Computed values

| compound | space group | case | functional | remark | result |
|---|---|---|---|---|---|
| Al5Mo7N14 | C2221 | (201) surface | r2SCAN | - | specific surface energy 2.42 J/m2 |
| antiperovskite La3InN | Pm-3m | - | r2SCAN | - | computed band gap 0.00 eV |
| NiCu4Ge | P21/m | slab: large | r2SCAN | −1.30 eV and −1.24 eV on other faces | E_ads(Cl) from r2SCAN -0.87 eV |
| C7Hf8N8Ti8 | No. 166 | - | PBEsol | - | compression modulus 252 GPa |
| As2Te2W | No. 156 | - | optB86b-vdW | - | V/N 25.7 Å³ per atom |
| (0 1 0) Ba3LaLiO8Te surface | No. 63 | - | band alignment in G0W0 (on r2SCAN's bands) | the crystal distorts in a learned potential | E_vac − E_VBM at the G0W0 level 5.46 eV; E_vac − E_CBM (G_0W_0) 0.55 eV |
| (2 1 0) Ag3Se2TaTe2 surface | No. 216 | - | r2SCAN+rVV10 | perhaps lowered by a distortion | specific surface energy 0.45 J/m2 |
| Cd2SiO4 | Fddd | - | the study of doping limits (r2SCAN, against HSE06's band edges) | - | CBM energy minus n-type Fermi-level pinning energy -0.88 eV |
| AlCuSTe | No. 24 | - | HSE06 | - | magnetization M 0.00 Bohr magnetons per atom |
| (0001) AuK2 surface | No. 194 | - | r2SCAN+rVV10 | - | work function φ 2.58 eV |
| BaNb2O11P2 | No. 166 | - | r2SCAN | - | density 3.96 g/cc; E_compound − E_competing phases 4 meV atom⁻¹; cohesive energy (E_coh) 6.14 eV atom⁻¹ |
| Au2PdPt2 | No. 12 | - | r2SCAN | - | density 18.40 g/cc; E_compound − E_competing phases 41 meV atom⁻¹; cohesive energy (E_coh) 4.46 eV atom⁻¹; N(EF) 0.94 per eV per atom |